Task: estimate the r²SCAN result for orthorhombic CuNi$_{6}$Fe$_{5}$ (Cmmm, No. 65).
Answer: net spin moment 1.57 μB per atom

Q: What does r²SCAN give for Ti5AuIn4 (P4/mmm)?
A: The net spin moment is 0.00 μB per atom.

Q: What does r²SCAN give for hexagonal Sn$_{2}$FeNb$_{6}$ (P$\bar{6}$2m, No. 189)?
A: The net spin moment is 0.00 μB per atom.

Task: estimate the r²SCAN result for orthorhombic RuSc$_{2}$BiO$_{8}$ (Cmmm, No. 65).
Answer: net spin moment 0.00 μB per atom

Q: What does r²SCAN give for cubic AlSc$_{3}$ (Pm$\bar{3}$m, No. 221)?
A: The net spin moment is 0.44 μB per atom.

Task: estimate the r2SCAN+U result for monoclinic WHfCa$_{2}$O$_{6}$ (P2$_{1}$/c, No. 14).
Answer: net spin moment 0.00 μB per atom

Q: What does r²SCAN give for rhombohedral Al$_{7}$Ag$_{2}$Gd$_{3}$ (R$\bar{3}$m, No. 166)?
A: The net spin moment is 1.85 μB per atom.

Task: estimate the r2SCAN+U result for tetragonal W$_{2}$AcCsO$_{7}$ (P4/mmm, No. 123).
Answer: net spin moment 0.00 μB per atom

Q: What does r²SCAN give for monoclinic Cu$_{8}$O$_{7}$ (Cm, No. 8)?
A: The net spin moment is 0.00 μB per atom.

Task: estimate the r²SCAN result for La2Co2Ga2C (C2/m).
Answer: net spin moment 0.00 μB per atom

Task: estimate the r2SCAN+U result for CaYPuO6 (P-31c).
Answer: net spin moment 0.11 μB per atom

Task: estimate the r²SCAN result for tetragonal Zn$_{2}$Ni$_{9}$Sb (P4/mmm, No. 123).
Answer: net spin moment 0.00 μB per atom

Task: estimate the r²SCAN result for cubic Pu$_{3}$PbTl$_{4}$O$_{12}$ (Im$\bar{3}$m, No. 229).
Answer: net spin moment 0.30 μB per atom

Q: What does r2SCAN+U give for orthorhombic Ti$_{2}$La$_{3}$O$_{7}$ (Fmmm, No. 69)?
A: The net spin moment is 0.00 μB per atom.

Task: estimate the r2SCAN+U+rVV10 result for tetragonal NiAgK$_{2}$Br$_{6}$ (I4/m, No. 87).
Answer: net spin moment 0.10 μB per atom

Q: What does r²SCAN give for cubic IrFeTiHf (F$\bar{4}$3m, No. 216)?
A: The net spin moment is 0.25 μB per atom.

Q: What does r²SCAN give for tetragonal Ir$_{2}$NiCo (I$\bar{4}$m2, No. 119)?
A: The net spin moment is 0.00 μB per atom.

Task: estimate the r²SCAN result for hexagonal MnCr$_{3}$Nb$_{2}$ (P6$_{3}$/mmc, No. 194).
Answer: net spin moment 0.00 μB per atom

Task: estimate the r²SCAN result for monoclinic ordered Sc$_{3}$In$_{0.5}$Al$_{1.5}$ (P2$_{1}$/m, No. 11).
Answer: net spin moment 0.00 μB per atom

Task: estimate the r²SCAN result for orthorhombic FeWB$_{2}$ (Amm2, No. 38).
Answer: net spin moment 0.56 μB per atom

Q: What does r2SCAN+rVV10 give for monoclinic CoNi$_{3}$Te$_{8}$ (C2/m, No. 12)?
A: The net spin moment is 0.00 μB per atom.

Q: What does r2SCAN+rVV10 give for orthorhombic TcPb$_{3}$O$_{6}$ (Cmc2$_{1}$, No. 36)?
A: The net spin moment is 0.00 μB per atom.

Q: What does r²SCAN give for trigonal IrZrYO$_{6}$ (P$\bar{3}$1c, No. 163)?
A: The net spin moment is 0.00 μB per atom.

Q: What does r²SCAN give for CoNi7Cu4 (P-3m1)?
A: The net spin moment is 0.51 μB per atom.

Q: What does r²SCAN give for monoclinic Ir$_{3}$BiBa$_{4}$O$_{12}$ (C2/m, No. 12)?
A: The net spin moment is 0.00 μB per atom.

Task: estimate the r2SCAN+U result for rhombohedral NiKAsO$_{4}$ (R$\bar{3}$, No. 148).
Answer: net spin moment 0.00 μB per atom

Q: What does r²SCAN give for tetragonal RhNi$_{2}$Mn (P4/mmm, No. 123)?
A: The net spin moment is 1.34 μB per atom.

Task: estimate the r²SCAN result for tetragonal AlCo$_{5}$Hf$_{2}$B$_{2}$ (P4/mbm, No. 127).
Answer: net spin moment 0.15 μB per atom

Q: What does r²SCAN give for trigonal Ti$_{2}$Se$_{3}$ (P$\bar{3}$1c, No. 163)?
A: The net spin moment is 0.00 μB per atom.

Task: estimate the r²SCAN result for Cs2TiF7 (C2/c).
Answer: net spin moment 0.10 μB per atom

Task: estimate the r²SCAN result for monoclinic RhAuSr$_{2}$O$_{6}$ (C2/m, No. 12).
Answer: net spin moment 0.00 μB per atom

Q: What does r2SCAN+U give for CoRbSbF₆ (P3, no. 143)?
A: The net spin moment is 0.33 μB per atom.